Computed values

compound & symmetry & case & functional & remark & density of states within about 0.4 eV of the Fermi level [states/eV per atom] \\
\hline
Si₅C₃Ge₂ & Cm & bismuth substitutional on silicon (site 5 of 5), site fraction 1/15 & r2SCAN meta-GGA & - & 0.129 \\
rock-salt SnAs & Fm-3m & Sb substituting for As, 3.7% Sb & r2SCAN meta-GGA & doubtful & 0.392 \\
TaNbVN3 & P3m1 & neutral V-on-Ta antisite, 24-atom cell & DFT-LDA & - & 0.166 \\
RuNiAl2 & Fm-3m & Au substituting for Ni, 1 in 8 & DFT-LDA & - & 0.414 \\